With r2SCAN+SOC, we obtain for Cu3Au-type Ni$_3$Sn a DOS within ~0.4 eV of E$_F$ of 0.774 states/eV per atom. With HSE, we obtain for triclinic Sc$_6$GeAs$_2$Te$_3$ (space group P$\bar{1}$, triclinic) a DOS within ~0.4 eV of E$_F$ of 0.312 states/eV per atom. Calculations on hexagonal BaCrS$_3$ (space group P6$_3$/mmc, hexagonal) with GGA-PBEsol yield a DOS within ~0.4 eV of E$_F$ of 0.602 states/eV per atom, a spin polarisation near the Fermi level of 53.78 % and a largest on-site spin moment of 1.706 μB. Calculations on Pt substituting for Ag (site 2 of 8) in Ag8CuIn5 (space group P3m1) (4.17% Pt) with GGA-PBEsol (remark: doubtful: the cells may differ in a second way, such as a distortion that only some of them made, so their differences needn't come from the stated change) yield a DOS within ~0.4 eV of E$_F$ of 0.297 states/eV per atom. With r²SCAN, we obtain for a neutral missing hafnium atom in tetragonal HfZrAu$_2$Ge$_4$ (space group P4mm, tetragonal) (supercell of 32 atoms) a DOS within ~0.4 eV of E$_F$ of 0.413 states/eV per atom. With SOGGA11, we obtain for a zirconium-for-tantalum substitution (site 2 of 4) in trigonal Ta$_4$V$_5$WC$_5$ (space group P3m1, trigonal) (8.33% Zr-doped) a DOS within ~0.4 eV of E$_F$ of 0.520 states/eV per atom. Calculations on a gallium-for-zinc substitution (4-fold site) in orthorhombic SrAu$_2$Zn$_2$ (space group Cmme, orthorhombic) (1 out of 12) with GGA-PBEsol yield a DOS within ~0.4 eV of E$_F$ of 0.430 states/eV per atom. With BEEF-vdW, we obtain for cubic Zr$_6$NiCl$_{15}$ (space group Im$\bar{3}$m, cubic) a DOS within ~0.4 eV of E$_F$ of 0.378 states/eV per atom. With rev-vdW-DF2, we obtain for trigonal TaSn$_4$Se$_{10}$ (space group P$\bar{3}$m1, trigonal) a DOS within ~0.4 eV of E$_F$ of 0.206 states/eV per atom. With HSE, we obtain for a neutral N vacancy (next to 3 Ta and 3 W) in Ta2WCN2 (space group P3m1) (24-atom cell) a DOS within ~0.4 eV of E$_F$ of 0.207 states/eV per atom. Calculations on a neutral nickel antisite on the platinum site in tetragonal Fe$_3$PtNi$_4$ (space group I4/mmm, tetragonal) (supercell of 32 atoms) with r²SCAN yield a DOS within ~0.4 eV of E$_F$ of 0.611 states/eV per atom, a spin polarisation near the Fermi level of -56.04 %, a total magnetization of the cell of 50.64 μB and a largest on-site spin moment of 3.186 μB. Calculations on tetragonal La$_5$Zn$_2$Sn (space group I4/mcm, tetragonal) with GGA-PBEsol yield a DOS within ~0.4 eV of E$_F$ of 1.260 states/eV per atom. Calculations on triclinic Ni$_{12}$AlAgCu$_2$ (space group P$\bar{1}$, triclinic) with GGA-PBEsol (remark: doubtful: it relaxed to a cell whose proportions differ from the given one's by over 8%) yield a DOS within ~0.4 eV of E$_F$ of 1.299 states/eV per atom, a spin polarisation near the Fermi level of -41.63 %, a largest on-site spin moment of 0.484 μB and a formation energy referenced to the C2/m phases of Ni$_6$AgCu and Ni$_6$AlCu of 1.476 meV per atom. Calculations on a neutral missing indium atom (site 1 of 5) in tetragonal In$_{12}$SnBi$_3$ (space group P4/mmm, tetragonal) (supercell of 32 atoms) with r²SCAN (remark: doubtful: it relaxed to a cell whose proportions differ from the given one's by over 8%) yield a DOS within ~0.4 eV of E$_F$ of 0.431 states/eV per atom. Calculations on P substituting for N in Ni3N (space group P6322) (16.7% P) with HSE yield a DOS within ~0.4 eV of E$_F$ of 0.378 states/eV per atom. Calculations on monoclinic Y$_4$BiAsTe$_2$ (space group P2/m, monoclinic) with DFT-LDA yield a DOS within ~0.4 eV of E$_F$ of 0.400 states/eV per atom.